DFT results

compound	symmetry	theory	formation energy per atom [eV per atom]
Mg$_3$Ca$_2$SrLiNa$_2$Sb$_2$PTe$_3$	Cm, no. 8	r2SCANh	-1.19